A Ga–Mg defect pair (Ga_In–Mg_In) in bixbyite In2O3 (charge 0, spin 1/2, on the In site with 6 O at a mean 2.18 Å and the In site with 6 O at a mean 2.19 Å, about C1 symmetry, nucleus: In with 6 O at 2.13 to 2.29 Å, 4.7 Å from the atom with the most spin) was studied in HSE06 (remark: a lower, rearranged state exists; the isotropic part lacks core polarization), where its indium-115 isotropic HFC constant equals -62.9 MHz and its ¹¹⁵In dipolar hyperfine coupling T (A∥ = A_iso + 2T) equals 2.55 MHz.